compound, functional, remark, result
Pd3B(010) [Pnma]/LaInO3(110) [Pnma] junction, r2SCAN+rVV10, this method failed a lab check: work of separation, work of interfacial separation 1.39 J m⁻²
a-HfO2 covered by La3Hf, r2SCAN meta-GGA, a learned potential made the glass, workfunction of the detached gate metal 2.815 eV
1L-GeBi2Te4/1L-phosphorene, r2SCAN+rVV10, -, interlayer binding energy 17.18 meV Å⁻²; vertical distance between the layers 3.507 Å; potential step due to the interface dipole -0.066 eV
"β-Ga1.25Al0.75O3/β-Al0.5In0.25Ga1.25O3 heterojunction, coherently strained to (010)-oriented β-Ga2O3", a dielectric-dependent hybrid + spin-orbit coupling, this method failed a lab check: barrier for holes, VBO (β-Ga1.25Al0.75O3 relative to β-Al0.5In0.25Ga1.25O3) -0.067 eV
Mo/F-terminated diamond(001) interface, r2SCAN meta-GGA, -, interfacial energy σ -0.80 J m⁻²
Ni3Ge(111) [Pm-3m]/ZrSe2(0001) [P-3m1] junction, r2SCAN+rVV10, -, shortest interatomic distance across the interface 2.39 Å; interface dipole potential step ΔV -0.23 eV
KCl(001) with a Pb(001) overlayer, r2SCAN+rVV10 with HSE06 band edges, -, n-type Schottky barrier height 2.96 eV
Cd0.25Mg0.75Se0.75Te0.25/Zn0.375Cd0.625Se0.625Te0.375 on GaSb(110), HSE06 + spin-orbit coupling, -, CBO (Zn0.375Cd0.625Se0.625Te0.375 relative to Cd0.25Mg0.75Se0.75Te0.25) -0.497 eV; VBO (Cd0.25Mg0.75Se0.75Te0.25 relative to Zn0.375Cd0.625Se0.625Te0.375) -0.563 eV; theoretical energy gap of Cd0.25Mg0.75Se0.75Te0.25 2.399 eV; theoretical energy gap of Zn0.375Cd0.625Se0.625Te0.375 1.339 eV
Pnma SrH2(011) on Fm-3m PbS(100), r2SCAN+rVV10 with HSE06 band edges, -, VBO (SrH2 relative to PbS) -1.82 eV
CoSi(100) [P213]/GaAs(110) [F-43m] junction, r2SCAN+rVV10, -, shortest interatomic distance across the interface 2.28 Å; interface dipole potential step ΔV -0.07 eV
LaN(100) [Fm-3m]/KSmS2(10-14) [R-3m] junction, r2SCAN+rVV10, -, work of interfacial separation 0.64 J m⁻²; shortest interatomic distance across the interface 2.44 Å; interface dipole potential step ΔV -1.16 eV
"β-Al1.25In0.5Ga0.25O3/β-Ga1.25Al0.75O3 heterojunction, coherently strained to (010)-oriented β-Ga2O3", a dielectric-dependent hybrid + spin-orbit coupling, -, CBO (β-Ga1.25Al0.75O3 relative to β-Al1.25In0.5Ga0.25O3) 0.356 eV; theoretical energy gap of β-Al1.25In0.5Ga0.25O3 5.590 eV; theoretical energy gap of β-Ga1.25Al0.75O3 5.781 eV
Au(111) on Ca-ended CaSnO3(010) (orthorhombic perovskite structure), r2SCAN+rVV10, -, interface distance d_int 2.63 Å
Mg/Ge(110) interface, r2SCAN with HSE06 band edges, -, n-type Schottky barrier height 0.58 eV; p-type Schottky barrier height 0.08 eV
crystalline TiN on amorphous ZrO2 with 4.5 O/nm² between them, r2SCAN with HSE06 band edges, a learned potential made the glass; doubtful, p-type Schottky barrier height 3.154 eV
Zn3Cu on amorphous SiO2, r2SCAN with HSE06 band edges, a learned potential made the glass; doubtful, p-type Schottky barrier height 5.161 eV